First-principles data

With DFT (r2SCAN), we obtain for BiInO3 (R3c) a compression modulus of 88 GPa. With DFT (r2SCAN), we obtain for orthorhombic HfTaN3 (Pcca, no. 54) a calculated energy band gap of 1.07 eV. With r2SCAN+rVV10, we obtain for orthorhombic Y2Cu2MgS5 (Cmcm, no. 63) a mean atomic volume of 20.4 A^3/atom. Calculations on tetragonal W19MoSi4 (P4/mmm, no. 123) with DFT (PBEsol) yield a magnetic moment per atom of 0.00 μB per atom. With DFT (r2SCAN), we obtain for orthorhombic Lu2Fe3Si4 (Cmcm, no. 63) a compression modulus of 126 GPa. With DFT (r2SCAN), we obtain for triclinic VNiC (P-1, no. 2) a mean atomic volume of 9.7 A^3/atom. With DFT (r2SCAN), we obtain for orthorhombic FeAuSi2 (C222_1, no. 20) a volumetric mass density of 8.75 g/cm3, an energy relative to competing phases of 292 meV/atom, a cohesion energy of 4.28 eV per atom and a density of states at the Fermi energy of 0.17 per eV per atom. With hybrid DFT (HSE06), we obtain for orthorhombic Mn2SiTe4 (Pnma, no. 62) a calculated energy band gap of 0.62 eV. Calculations on hexagonal NbMn2GaC2 (P6_3/mmc, no. 194) with DFT (r2SCAN) yield a mean atomic volume of 11.4 A^3/atom. Calculations on cubic hafnium(IV) nitride(321) surface (I-43d, no. 220) with DFT (r2SCAN) yield a surface energy of 2.10 J/m². Calculations on orthorhombic V6Fe3B (Cmcm, no. 63) with DFT (r2SCAN) yield a magnetic moment per atom of 0.08 μB per atom. With DFT (r2SCAN), we obtain for hexagonal Re3FeRu2B6 (P-6m2, no. 187) a volumetric mass density of 11.90 g/cm3, an energy relative to competing phases of 76 meV/atom, a cohesion energy of 6.71 eV per atom and a density of states at the Fermi energy of 0.34 per eV per atom. Calculations on monoclinic Cu4HfO4 (P2_1/c, no. 14) with DFT (r2SCAN) yield a mean atomic volume of 12.9 A^3/atom. With DFT (r2SCAN), we obtain for La3Co14Ir (P-62m) a calculated energy band gap of 0.00 eV. With r2SCAN+U, we obtain for CdNi2O4 (I41/amd) a volumetric mass density of 6.35 g/cm3 and an energy relative to competing phases of 29 meV/atom. With DFT (r2SCAN), we obtain for orthorhombic Li4Tc2ON4(201) surface (Pmma, no. 51) a surface energy of 1.46 J/m². Calculations on triclinic Mg6ZnFe17O31N (P1, no. 1) with DFT (r2SCAN) yield a volumetric mass density of 4.66 g/cm3, an energy relative to competing phases of 57 meV/atom and a cohesion energy of 5.16 eV per atom. Calculations on Sr2MgIn2N4 (C2/m) with DFT (r2SCAN) yield a volumetric mass density of 5.41 g/cm3, an energy relative to competing phases of 219 meV/atom and a cohesion energy of 3.66 eV per atom. Calculations on Sr2Th4H13 (Pmmm) with DFT (r2SCAN) yield a calculated energy band gap of 0.00 eV. With DFT (r2SCAN), we obtain for Zr2TiC3 (P-3m1) an elastic shear modulus of 172 GPa and a Young's modulus of elasticity of 415 GPa. With r2SCAN+rVV10, we obtain for delafossite copper aluminum oxide (R-3m, no. 166) a heat of formation of -2.33 eV per atom. With hybrid DFT (HSE06), we obtain for hexagonal Cs5PtAu3 (P6_3/mmc, no. 194) a calculated energy band gap of 1.58 eV. Calculations on Mo2CoAs3 (P63/mmc) with r2SCAN+rVV10 (remark: the magnetic order is undecided) yield a max. atomic moment of 0.17 μB, a μ0M of 0.00 T, an abs(P(EF)) of 0.00 % and a lowest energy among non-FM spin configurations, referenced to FM of -1 meV per magnetic atom. With DFT (r2SCAN), we obtain for orthorhombic HfTi10MnB24 (Cmmm, no. 65) (remark: the magnetic order is undecided) a max. atomic moment of 3.27 μB, a μ0M of 0.13 T, an abs(P(EF)) of 8 % and a lowest energy among non-FM spin configurations, referenced to FM of 2 meV per magnetic atom. With r2SCAN+rVV10, we obtain for monoclinic BiIn3Te6 (P2_1/m, no. 11) a mean atomic volume of 36.6 A^3/atom. Calculations on AuInHfF6 (Cmme) with DFT (r2SCAN) yield a volumetric mass density of 6.69 g/cm3, an energy relative to competing phases of 148 meV/atom and a cohesion energy of 4.91 eV per atom. With DFT (r2SCAN), we obtain for rhombohedral Y2UFe6Ru3B6 (R-3m, no. 166) a mean atomic volume of 11.8 A^3/atom. With DFT (r2SCAN), we obtain for cubic Y2MgO4 (Fd-3m, no. 227) a volumetric mass density of 4.41 g/cm3, an energy relative to competing phases of 189 meV/atom and a cohesion energy of 6.47 eV per atom. Calculations on ZrBi2 (Pnnm) (no spin) with r2SCAN+rVV10 yield a calculated energy band gap of 0.00 eV. Calculations on the (001) surface of YBiOS2 (P4/nmm) with r2SCAN+rVV10 yield a surface energy of 0.28 J/m². With DFT (r2SCAN), we obtain for rhombohedral CaAgSe2 (R-3m, no. 166) a mean atomic volume of 25.8 A^3/atom. With DFT (r2SCAN), we obtain for monoclinic K12Ga5Ge7H41(110) surface (Pm, no. 6) a surface energy of 0.19 J/m².